Relaxed structures from a DFT study of a vacancy of Te in CdTe (F-43m)

They can include metastable forms and reference structures, such as a clean host or a free molecule. Learned potentials proposed many of the starting structures, and made any amorphous part.

A periodic cell (Cd128Te127, charge +2), relaxed in DD-r2SCAN (13.3% exact exchange):
255
Lattice="-13.0835 13.0835 13.0835 13.0835 -13.0835 13.0835 13.0835 13.0835 -13.0835" pbc="T T T"
Cd 13.063 9.792 -9.778
Cd 9.808 13.088 -9.796
Te 8.182 8.182 -8.182
Te 14.722 8.172 -8.17
Te 11.442 11.452 -8.17
Te 8.172 14.724 -8.172
Cd 13.083 6.539 -6.535
Cd 6.546 6.558 -6.545
Cd 9.81 9.813 -6.535
Cd 6.544 13.078 -6.541
Te 8.196 4.926 -4.923
Te 14.719 4.906 -4.906
Te 4.911 8.184 -4.909
Te 11.452 8.181 -4.909
Te 8.177 11.448 -4.906
Te 4.911 14.712 -4.902
Cd 6.589 3.319 -3.274
Cd 13.089 3.274 -3.27
Cd 19.609 3.276 -3.266
Cd 16.354 6.539 -3.276
Cd 9.825 6.554 -3.269
Cd 6.544 9.819 -3.27
Cd 13.085 9.815 -3.275
Cd 9.81 13.084 -3.276
Cd 6.546 16.338 -3.266
Cd 3.291 6.576 -3.25
Te 21.252 1.643 -1.628
Te 4.904 4.898 -1.637
Te 11.442 4.901 -1.64
Te 17.985 4.912 -1.63
Te 1.632 8.184 -1.63
Te 8.172 8.172 -1.64
Te 14.715 8.172 -1.642
Te 4.902 11.446 -1.639
Te 11.442 11.445 -1.642
Te 1.639 14.712 -1.63
Te 8.182 14.714 -1.629
Te 4.913 17.981 -1.627
Te 1.685 21.224 -1.598
Cd 6.589 -0.003 0.048
Cd 13.089 0 0.003
Cd 19.609 0.004 0.005
Cd 3.267 3.319 0.048
Cd 9.813 3.272 0.001
Cd 16.356 3.258 -0.012
Cd 6.542 6.543 0.001
Cd 13.079 6.537 -0.016
Cd -0.004 6.558 0.005
Cd 3.271 9.819 0.003
Cd 9.808 9.809 -0.016
Cd 0 13.078 0.003
Cd 6.529 13.085 -0.012
Cd 3.274 16.338 0.005
Cd 0.003 19.577 0.048
Cd 0.013 -0.013 0.083
Te 14.719 -1.635 1.636
Te -1.643 1.643 1.645
Te 4.904 1.633 1.628
Te 11.442 1.631 1.631
Te 17.985 1.641 1.641
Te 8.174 4.904 1.633
Te 14.702 4.887 1.616
Te -1.641 8.182 1.641
Te 4.901 8.172 1.631
Te 11.44 8.17 1.627
Te 1.635 11.448 1.636
Te 8.157 11.431 1.616
Te -1.631 14.725 1.631
Te 4.911 14.714 1.641
Te 8.196 -1.652 1.655
Te 1.635 -1.635 1.688
Te 21.241 -1.619 1.655
Te 1.618 4.926 1.655
Te 1.652 17.97 1.656
Cd 16.351 6.494 3.223
Cd 13.096 9.826 3.189
Cd 9.764 13.08 3.223
Cd 6.546 -3.275 3.288
Cd 13.083 -3.265 3.269
Cd 19.613 -3.273 3.284
Cd 3.291 0.021 3.306
Cd 9.825 0.002 3.284
Cd 16.354 -0.006 3.269
Cd -0.004 3.276 3.287
Cd 6.542 3.272 3.272
Cd 13.079 3.255 3.267
Cd 19.626 3.27 3.27
Cd -3.27 6.541 3.27
Cd 9.806 6.536 3.266
Cd 3.272 6.554 3.284
Cd 0.005 9.813 3.269
Cd 6.525 9.809 3.267
Cd -3.255 13.088 3.267
Cd 3.265 13.084 3.269
Cd -0.002 16.342 3.284
Cd 6.541 16.355 3.27
Cd -3.272 19.625 3.272
Cd 3.275 19.621 3.288
Te 8.182 -4.912 4.911
Te 14.722 -4.899 4.901
Te 4.911 -1.639 4.914
Te 11.452 -1.638 4.911
Te 17.985 -1.633 4.911
Te 1.632 1.641 4.914
Te 8.172 1.631 4.901
Te 14.715 1.629 4.901
Te -1.641 4.912 4.911
Te 4.901 4.901 4.901
Te 11.44 4.898 4.899
Te 17.987 4.915 4.909
Te 14.669 8.14 4.87
Te 1.632 8.181 4.911
Te 8.168 8.17 4.899
Te 4.899 11.445 4.901
Te 11.411 11.398 4.87
Te -1.629 11.452 4.901
Te -4.898 14.727 4.899
Te 1.638 14.715 4.911
Te 8.185 14.717 4.909
Te -1.631 17.995 4.901
Te 4.911 17.985 4.911
Cd 6.529 -6.529 6.54
Cd 13.063 -6.507 6.521
Cd 3.268 -3.269 6.547
Cd 9.81 -3.265 6.542
Cd 16.352 -3.266 6.544
Cd 0.002 -0.002 6.547
Cd 6.544 0 6.548
Cd 13.085 -0.005 6.544
Cd 16.375 3.237 6.521
Cd -3.259 3.259 6.54
Cd 3.271 3.274 6.548
Cd 9.808 3.255 6.538
Cd -6.494 6.494 6.545
Cd 0.005 6.539 6.542
Cd 6.525 6.537 6.538
Cd -3.237 9.792 6.521
Cd 3.266 9.815 6.544
Cd 0.004 13.081 6.544
Cd 6.507 13.104 6.522
Cd -3.255 16.359 6.538
Cd 3.265 16.357 6.542
Cd 13.096 6.459 6.555
Cd 9.73 9.826 6.555
Cd -6.46 13.071 6.555
Te 11.411 8.14 8.128
Te 8.157 -8.157 8.194
Te 14.719 -8.125 8.178
Te 4.902 -4.902 8.18
Te 11.442 -4.899 8.181
Te 1.635 -1.635 8.178
Te 8.177 -1.635 8.178
Te 14.719 -1.635 8.178
Te -1.632 1.631 8.18
Te 4.902 1.631 8.175
Te 11.442 1.629 8.174
Te -4.887 4.887 8.194
Te 1.635 4.906 8.178
Te 8.157 4.887 8.161
Te 14.719 4.854 8.178
Te -8.14 8.14 8.227
Te -1.629 8.172 8.181
Te 4.899 8.172 8.174
Te -4.854 11.448 8.178
Te 1.635 11.448 8.178
Te 8.124 11.448 8.178
Te -1.629 14.724 8.174
Te 4.899 14.724 8.181
Cd 13.096 -9.73 9.8
Cd 9.808 -6.525 9.817
Cd 6.544 -3.271 9.807
Cd 13.085 -3.266 9.811
Cd 3.268 -0.002 9.808
Cd 9.809 -0.006 9.813
Cd 16.352 -0.005 9.811
Cd 13.062 3.237 9.834
Cd 0 3.274 9.807
Cd 6.529 3.259 9.815
Cd -3.255 6.537 9.817
Cd 3.265 6.539 9.813
Cd 9.764 6.494 9.81
Cd 16.341 6.459 9.8
Cd -6.46 9.826 9.8
Cd 0.004 9.815 9.811
Cd 6.507 9.792 9.834
Cd -3.237 13.104 9.834
Cd 3.266 13.082 9.811
Cd 9.73 13.071 9.8
Cd 12.659 9.389 10.237
Cd -9.389 13.508 10.237
Te 4.911 -1.632 11.442
Te 11.452 -1.633 11.444
Te 1.639 1.641 11.442
Te 8.182 1.641 11.444
Te 4.911 4.912 11.444
Te 11.45 4.915 11.446
Te 1.638 8.182 11.444
Te 8.185 8.179 11.446
Te -4.915 14.717 11.446
Te 1.632 14.715 11.444
Te 14.669 -11.411 11.485
Te 11.44 -8.168 11.456
Te 8.172 -4.902 11.454
Te -1.631 4.901 11.454
Te -4.898 8.17 11.456
Te -8.141 11.398 11.485
Te -1.629 11.445 11.454
Te 4.899 11.452 11.454
Te 11.411 11.498 11.485
Cd 3.291 -3.291 13.05
Cd -0.021 0.021 13.05
Cd 9.807 -9.807 13.09
Cd 6.542 -6.543 13.083
Cd 9.825 -3.273 13.071
Cd 6.546 0.004 13.068
Cd -3.272 3.272 13.083
Cd 3.275 3.276 13.068
Cd 9.811 3.27 13.085
Cd -6.536 6.536 13.09
Cd 6.541 6.541 13.085
Cd -0.002 6.554 13.071
Cd -3.255 9.809 13.088
Cd 3.265 9.813 13.087
Cd 9.764 9.816 13.132
Cd -9.826 9.826 13.166
Te 8.174 -8.174 14.722
Te 4.904 -4.904 14.728
Te 1.635 -1.635 14.667
Te 8.197 -1.619 14.7
Te -1.634 1.634 14.728
Te 4.914 1.643 14.711
Te -4.904 4.904 14.722
Te 1.652 4.926 14.7
Te 8.18 4.909 14.717
Te -8.17 8.17 14.728
Te -1.631 8.172 14.725
Te 4.912 8.182 14.714
Te 11.45 8.179 14.711
Cd 6.589 -3.268 16.307
Cd 3.258 -0.013 16.272
Cd 0.003 3.319 16.307
Cd 6.547 3.277 16.349
Cd -3.272 6.543 16.354
Cd 3.275 6.558 16.35
Te 8.169 -4.904 17.992
Te 4.943 -1.586 17.953
Te 1.685 1.673 17.953
Te -1.634 4.898 17.992
Te 4.914 4.915 17.983
Cd 3.695 -3.696 19.201
Cd -0.425 0.425 19.201
Cd -3.319 3.319 19.629
Cd 3.258 3.353 19.639
Te 4.943 1.672 21.211
Te -1.673 1.673 21.311

A periodic cell (Cd128Te127), relaxed in DD-r2SCAN (13.3% exact exchange):
255
Lattice="-13.0835 13.0835 13.0835 13.0835 -13.0835 13.0835 13.0835 13.0835 -13.0835" pbc="T T T"
Cd 13.076 9.813 -9.814
Te 14.718 8.182 -8.177
Te 11.441 11.454 -8.182
Cd 6.554 6.55 -6.541
Cd 19.617 6.543 -6.535
Cd 9.82 9.809 -6.542
Cd 13.083 13.079 -6.543
Cd 9.801 16.341 -6.546
Te 8.181 4.905 -4.905
Te 21.245 4.913 -4.886
Te 11.456 8.174 -4.904
Te 17.984 8.176 -4.896
Te 8.183 11.442 -4.906
Te 4.909 14.692 -4.902
Te 11.446 14.713 -4.907
Te 8.168 17.981 -4.911
Te 4.936 21.189 -4.876
Cd 6.544 3.272 -3.268
Cd 3.271 6.55 -3.258
Cd 9.826 6.534 -3.268
Cd 16.35 6.534 -3.261
Cd 6.536 9.815 -3.276
Cd 13.091 9.81 -3.266
Cd 9.813 13.078 -3.268
Cd 6.534 16.338 -3.278
Cd 19.609 3.284 -3.239
Te 14.73 1.648 -1.609
Te 4.907 4.905 -1.631
Te 11.452 4.897 -1.627
Te 17.97 4.915 -1.598
Te 1.629 8.178 -1.628
Te 8.167 8.165 -1.645
Te 14.718 8.174 -1.625
Te 4.905 11.442 -1.629
Te 11.452 11.444 -1.624
Te 8.179 14.714 -1.633
Te 4.901 17.981 -1.644
Cd 19.617 0.001 0.007
Cd 3.272 3.275 0.012
Cd 9.819 3.254 0.007
Cd 22.864 3.284 0.016
Cd -0.007 6.543 0.008
Cd 6.544 6.534 0.014
Cd 13.152 6.47 0.009
Cd 3.27 9.809 0.009
Cd 9.794 9.796 -0.018
Cd 6.544 13.078 0.001
Cd 3.265 16.341 -0.011
Cd 6.527 19.618 -0.003
Cd 3.262 22.893 -0.005
Cd 16.326 3.31 0.067
Cd 16.413 9.711 0.051
Cd 19.46 6.576 0.165
Te 4.907 1.63 1.636
Te 11.444 1.609 1.632
Te 17.982 1.63 1.643
Te 24.519 1.63 1.623
Te 1.631 4.907 1.642
Te 8.185 4.897 1.64
Te 11.417 8.106 1.605
Te 4.908 8.174 1.644
Te 8.188 11.444 1.64
Te 1.629 11.454 1.629
Te 4.905 14.713 1.634
Te 1.633 17.979 1.631
Te 8.172 17.988 1.635
Te 4.897 21.258 1.633
Te 1.632 24.531 1.632
Te 21.223 4.915 1.655
Te 14.756 4.963 1.738
Te 17.729 8.052 1.896
Cd 12.752 10.111 2.94
Cd 13.055 3.287 3.243
Cd 13.084 -3.271 3.272
Cd 3.27 -0.004 3.272
Cd 9.809 -0.011 3.279
Cd 16.337 0.011 3.287
Cd 22.877 0.007 3.268
Cd -0.008 3.259 3.265
Cd 6.552 3.257 3.276
Cd 19.557 3.31 3.298
Cd 3.272 6.536 3.282
Cd 9.821 6.47 3.34
Cd -0.002 9.813 3.264
Cd 6.546 9.809 3.279
Cd 3.269 13.079 3.271
Cd 9.788 13.112 3.278
Cd -0.006 16.343 3.264
Cd 6.529 16.359 3.269
Cd -3.264 19.626 3.265
Cd 3.259 19.62 3.269
Cd 15.714 6.768 3.911
Te 8.169 -4.905 4.912
Te 4.912 -1.629 4.912
Te 11.447 -1.646 4.915
Te 17.989 -1.646 4.898
Te 1.635 1.633 4.906
Te 8.203 1.648 4.918
Te 21.233 1.648 4.895
Te 14.718 1.657 4.906
Te -1.641 4.895 4.904
Te 4.911 4.895 4.908
Te 11.55 4.963 4.944
Te 17.887 4.962 4.869
Te 1.635 8.182 4.906
Te 8.187 8.174 4.906
Te -1.639 11.448 4.903
Te 4.909 11.448 4.909
Te 11.426 11.469 4.947
Te 1.635 14.716 4.906
Te 8.167 14.733 4.921
Te -1.629 17.99 4.903
Te 4.899 17.99 4.91
Te -4.899 21.262 4.901
Cd 13.723 6.768 5.902
Cd 3.277 -3.271 6.544
Cd 16.352 -3.271 6.541
Cd 6.56 0.008 6.544
Cd 13.099 0.011 6.526
Cd 19.627 -0.011 6.534
Cd 3.277 3.259 6.547
Cd 9.879 3.31 6.514
Cd -0.003 6.536 6.531
Cd 6.551 6.534 6.538
Cd 19.616 6.47 6.473
Cd -3.277 9.81 6.534
Cd 3.272 9.813 6.548
Cd -6.518 13.112 6.534
Cd 0.001 13.079 6.541
Cd 3.276 16.342 6.549
Cd -3.26 16.359 6.544
Cd 0.01 19.62 6.544
Cd 13.067 -6.524 6.558
Cd 9.809 -3.273 6.554
Cd 16.381 3.287 6.569
Cd 9.863 9.711 6.601
Cd 6.552 13.067 6.554
Te 11.708 8.052 7.917
Te 14.681 4.963 8.075
Te 14.71 -8.164 8.188
Te 11.412 -4.92 8.212
Te 17.988 -4.911 8.176
Te 1.638 -1.636 8.181
Te 8.168 -1.647 8.194
Te 14.71 -1.646 8.177
Te 4.917 1.63 8.19
Te 11.455 1.63 8.17
Te 1.638 4.907 8.17
Te 8.214 4.915 8.158
Te -1.639 8.174 8.169
Te 4.916 8.176 8.172
Te -4.918 11.444 8.172
Te 8.213 11.418 8.159
Te 1.64 11.454 8.183
Te 14.677 11.469 8.199
Te -1.635 14.713 8.179
Te 4.918 14.714 8.189
Te 11.444 14.721 8.181
Te 1.637 17.979 8.182
Cd 9.977 6.576 9.648
Cd 13.11 3.31 9.746
Cd 13.066 -9.796 9.821
Cd 6.539 -3.283 9.839
Cd 13.071 -3.273 9.815
Cd 3.282 -0.017 9.823
Cd 9.819 0.001 9.805
Cd 16.346 -0.011 9.816
Cd -0.003 3.275 9.801
Cd 6.573 3.284 9.797
Cd -3.275 6.534 9.799
Cd 3.276 6.543 9.805
Cd 16.285 6.47 9.804
Cd 13.023 9.711 9.762
Cd -6.524 9.796 9.831
Cd 0 9.809 9.804
Cd 6.567 9.801 9.811
Cd -9.821 13.112 9.837
Cd -3.274 13.078 9.812
Cd 3.273 13.091 9.831
Cd 9.808 13.071 9.817
Cd 0.004 16.341 9.824
Cd 9.75 -6.525 9.875
Te 1.649 1.65 11.438
Te 8.178 1.63 11.447
Te 14.707 1.648 11.422
Te -1.637 4.905 11.444
Te 4.926 4.913 11.433
Te 11.467 4.915 11.411
Te 8.271 8.146 11.354
Te 1.641 8.179 11.44
Te 14.719 8.174 11.437
Te -8.183 11.444 11.437
Te -1.636 11.442 11.442
Te 4.922 11.437 11.439
Te 11.465 11.418 11.411
Te -4.909 14.714 11.446
Te 8.176 14.713 11.449
Te 14.703 -11.434 11.458
Te 11.427 -8.171 11.463
Te 8.082 -4.937 11.542
Te 4.888 -1.665 11.485
Te 11.43 -1.647 11.457
Te -4.897 8.165 11.458
Cd 6.603 6.559 13.021
Cd 9.786 -3.283 13.086
Cd 0.007 0.028 13.06
Cd 6.545 -0.012 13.079
Cd 13.08 0.007 13.065
Cd -3.275 3.273 13.08
Cd 3.287 3.288 13.076
Cd 9.828 3.284 13.052
Cd -0.001 6.55 13.071
Cd 13.087 6.534 13.074
Cd -3.266 9.815 13.089
Cd 3.282 9.81 13.081
Cd 9.814 9.801 13.057
Cd -6.544 13.078 13.081
Cd 0.007 13.073 13.081
Cd 13.07 13.067 13.073
Te 11.437 -4.908 14.724
Te 8.14 -1.665 14.737
Te 1.676 -1.614 14.697
Te -1.633 1.637 14.722
Te 4.91 1.637 14.715
Te 11.435 1.63 14.708
Te 1.643 4.919 14.708
Te 8.191 4.913 14.698
Te -1.635 8.173 14.72
Te 4.941 8.164 14.684
Te 11.452 8.176 14.709
Te -4.913 11.442 14.719
Te 1.643 11.438 14.719
Te 8.185 11.437 14.702
Cd 6.49 -3.372 16.295
Cd 9.801 -0.017 16.342
Cd -0.017 3.311 16.338
Cd 6.549 3.288 16.337
Cd 3.286 6.559 16.339
Cd 6.544 9.81 16.343
Cd 9.802 -6.549 16.358
Cd 3.25 0.058 16.375
Cd -3.284 6.55 16.354
Cd -6.551 9.809 16.355
Te 4.927 -1.614 17.949
Te 8.166 -4.91 17.99
Te 8.186 1.65 17.975
Te 1.635 1.694 17.99
Te -1.647 4.919 17.998
Te 4.917 4.919 17.982
Te 1.635 8.17 17.99
Cd 0.02 0.058 19.605
Cd -3.279 3.288 19.642
Cd 3.287 3.311 19.642
Cd 3.601 -2.973 19.956
Te 4.903 1.637 21.258

A periodic cell (Cd128Te127, charge +2), relaxed in r2SCAN:
255
Lattice="-13.1149 13.1149 13.1149 13.1149 -13.1149 13.1149 13.1149 13.1149 -13.1149" pbc="T T T"
Cd 13.093 9.814 -9.801
Cd 9.831 13.118 -9.82
Te 8.202 8.201 -8.202
Te 14.757 8.191 -8.189
Te 11.47 11.479 -8.189
Te 8.191 14.759 -8.192
Cd 6.562 6.574 -6.561
Cd 13.114 6.555 -6.551
Cd 9.833 9.836 -6.551
Cd 6.56 13.109 -6.557
Te 8.216 4.938 -4.934
Te 14.754 4.918 -4.918
Te 4.923 8.204 -4.921
Te 11.479 8.201 -4.92
Te 8.197 11.476 -4.918
Te 4.923 14.747 -4.914
Cd 6.604 3.326 -3.282
Cd 13.12 3.282 -3.278
Cd 19.656 3.283 -3.275
Cd 3.3 6.592 -3.256
Cd 9.848 6.57 -3.276
Cd 16.393 6.554 -3.284
Cd 6.56 9.842 -3.278
Cd 13.117 9.838 -3.283
Cd 9.833 13.115 -3.284
Cd 6.562 16.378 -3.275
Te 8.188 1.638 -1.64
Te 21.302 1.647 -1.631
Te 4.916 4.91 -1.64
Te 11.47 4.913 -1.643
Te 18.028 4.923 -1.634
Te 1.636 8.204 -1.633
Te 8.191 8.192 -1.643
Te 14.75 8.191 -1.646
Te 4.914 11.473 -1.643
Te 11.47 11.472 -1.646
Te 1.642 14.747 -1.633
Te 8.202 14.75 -1.634
Te 4.925 18.024 -1.631
Te 1.69 21.274 -1.601
Cd 6.604 -0.004 0.048
Cd 13.12 0 0.003
Cd 19.656 0.004 0.005
Cd 3.275 3.326 0.048
Cd 9.836 3.28 0.002
Cd 16.396 3.266 -0.012
Cd -0.004 6.573 0.005
Cd 6.558 6.558 0.002
Cd 13.111 6.553 -0.015
Cd 3.279 9.842 0.003
Cd 9.831 9.833 -0.015
Cd -0.001 13.109 0.003
Cd 6.544 13.118 -0.012
Cd 3.282 16.378 0.005
Cd 0.003 19.625 0.047
Cd 0.014 -0.014 0.084
Te 14.754 -1.639 1.64
Te -1.647 1.647 1.649
Te 4.916 1.638 1.632
Te 11.47 1.635 1.635
Te 18.028 1.645 1.645
Te 8.194 4.916 1.638
Te 14.738 4.898 1.62
Te -1.645 8.201 1.645
Te 4.913 8.192 1.635
Te 11.467 8.189 1.631
Te 1.639 11.476 1.64
Te 8.176 11.46 1.62
Te 4.923 14.75 1.645
Te -1.635 14.76 1.635
Te 8.216 -1.655 1.66
Te 1.639 -1.639 1.695
Te 21.291 -1.623 1.66
Te 1.623 4.938 1.66
Te 1.655 18.013 1.66
Cd 16.389 6.511 3.232
Cd 13.128 9.85 3.195
Cd 9.789 13.111 3.232
Cd 6.562 -3.282 3.295
Cd 13.114 -3.273 3.276
Cd 19.659 -3.281 3.292
Cd 3.3 0.022 3.314
Cd 9.848 0.003 3.292
Cd 16.393 -0.006 3.276
Cd -0.004 3.283 3.295
Cd 6.558 3.28 3.28
Cd 13.111 3.263 3.274
Cd 19.673 3.278 3.278
Cd -3.278 6.556 3.278
Cd 3.281 6.57 3.292
Cd 9.83 6.552 3.274
Cd 0.006 9.836 3.276
Cd 6.541 9.833 3.274
Cd -3.263 13.118 3.274
Cd 3.272 13.115 3.276
Cd -0.003 16.381 3.292
Cd 6.556 16.395 3.278
Cd -3.28 19.671 3.28
Cd 3.282 19.668 3.295
Te 8.201 -4.923 4.923
Te 14.757 -4.911 4.913
Te 4.923 -1.643 4.926
Te 11.479 -1.642 4.923
Te 18.028 -1.637 4.923
Te 1.636 1.645 4.926
Te 8.191 1.635 4.913
Te 14.75 1.632 4.913
Te -1.645 4.923 4.923
Te 4.913 4.913 4.913
Te 11.467 4.909 4.911
Te 18.031 4.926 4.92
Te 1.636 8.201 4.923
Te 8.187 8.189 4.911
Te 14.703 8.159 4.88
Te 11.437 11.424 4.88
Te -1.632 11.479 4.913
Te 4.91 11.472 4.913
Te -4.909 14.762 4.911
Te 1.641 14.75 4.923
Te 8.205 14.753 4.92
Te -1.635 18.038 4.913
Te 4.923 18.028 4.923
Cd 13.093 -6.522 6.536
Cd 16.415 3.244 6.536
Cd -3.244 9.814 6.536
Cd 6.522 13.137 6.536
Cd 6.544 -6.545 6.555
Cd 3.276 -3.276 6.563
Cd 9.833 -3.273 6.558
Cd 16.391 -3.274 6.56
Cd 0.002 -0.002 6.563
Cd 6.56 0 6.564
Cd 13.117 -0.005 6.56
Cd -3.266 3.266 6.555
Cd 3.279 3.282 6.564
Cd 9.831 3.263 6.554
Cd -6.511 6.511 6.562
Cd 13.128 6.474 6.572
Cd 0.006 6.555 6.558
Cd 6.541 6.553 6.554
Cd 3.274 9.838 6.56
Cd 9.752 9.85 6.572
Cd -6.474 13.101 6.571
Cd 0.004 13.113 6.56
Cd -3.263 16.398 6.554
Cd 3.272 16.397 6.558
Te 11.437 8.159 8.146
Te 8.176 -8.177 8.213
Te 14.754 -8.141 8.197
Te 4.913 -4.914 8.2
Te 11.47 -4.911 8.201
Te 1.639 -1.639 8.197
Te 8.196 -1.639 8.197
Te 14.754 -1.639 8.197
Te -1.636 1.635 8.2
Te 4.913 1.635 8.195
Te 11.47 1.632 8.194
Te -4.898 4.898 8.213
Te 1.639 4.918 8.197
Te 8.176 4.898 8.181
Te 14.754 4.863 8.197
Te -8.159 8.159 8.249
Te -1.632 8.191 8.201
Te 4.91 8.191 8.194
Te -4.863 11.476 8.197
Te 1.639 11.476 8.197
Te 8.141 11.476 8.197
Te -1.633 14.76 8.194
Te 4.91 14.76 8.201
Cd 13.129 -9.752 9.823
Cd 9.831 -6.542 9.84
Cd 6.56 -3.279 9.831
Cd 13.117 -3.274 9.834
Cd 3.276 -0.002 9.832
Cd 9.833 -0.006 9.837
Cd 16.391 -0.005 9.834
Cd -0.001 3.282 9.831
Cd 6.544 3.266 9.839
Cd 9.789 6.511 9.833
Cd 16.38 6.474 9.823
Cd -3.263 6.553 9.84
Cd 3.272 6.555 9.837
Cd -6.474 9.85 9.823
Cd 0.004 9.838 9.834
Cd 3.273 13.113 9.834
Cd 9.752 13.101 9.823
Cd 13.093 3.244 9.858
Cd 6.522 9.814 9.858
Cd -3.244 13.137 9.858
Cd 12.685 9.407 10.266
Cd -9.407 13.544 10.266
Te 14.703 -11.437 11.514
Te 11.468 -8.188 11.483
Te 8.191 -4.914 11.481
Te 4.923 -1.636 11.469
Te 11.479 -1.637 11.472
Te 1.642 1.645 11.469
Te 8.202 1.645 11.472
Te -1.635 4.913 11.481
Te 4.923 4.923 11.472
Te 11.477 4.926 11.474
Te -4.909 8.189 11.484
Te 1.641 8.201 11.472
Te 8.205 8.198 11.474
Te -8.159 11.424 11.514
Te -1.633 11.472 11.482
Te 4.91 11.479 11.481
Te 11.437 11.527 11.514
Te 1.636 14.75 11.472
Cd 9.831 -9.831 13.12
Cd 6.558 -6.559 13.114
Cd 3.3 -3.301 13.08
Cd 9.848 -3.281 13.103
Cd -0.022 0.022 13.08
Cd 6.562 0.004 13.099
Cd -3.28 3.28 13.115
Cd 3.282 3.284 13.099
Cd 9.835 3.278 13.116
Cd -6.553 6.552 13.121
Cd -0.003 6.57 13.103
Cd 6.556 6.557 13.116
Cd -3.263 9.833 13.12
Cd 3.272 9.836 13.118
Cd -9.85 9.85 13.199
Cd 9.789 9.84 13.162
Te 1.639 -1.639 14.699
Te 8.216 -1.623 14.735
Te 4.925 1.647 14.745
Te 1.655 4.938 14.735
Te 4.923 8.201 14.749
Te 11.477 8.198 14.747
Te 8.194 -8.195 14.757
Te 4.916 -4.917 14.763
Te -1.638 1.638 14.763
Te -4.916 4.916 14.757
Te 8.199 4.92 14.752
Te -8.19 8.189 14.764
Te -1.635 8.192 14.76
Cd 6.604 -3.275 16.347
Cd 3.265 -0.014 16.31
Cd 0.003 3.326 16.347
Cd 6.562 3.284 16.389
Cd -3.28 6.558 16.393
Cd 3.282 6.574 16.389
Te 8.188 -4.917 18.035
Te 4.956 -1.588 17.995
Te 1.69 1.678 17.995
Te -1.638 4.91 18.035
Te 4.925 4.927 18.026
Cd 3.707 -3.708 19.244
Cd -0.429 0.429 19.244
Cd -3.326 3.326 19.676
Cd 3.265 3.363 19.686
Te 4.956 1.678 21.261
Te -1.678 1.678 21.363
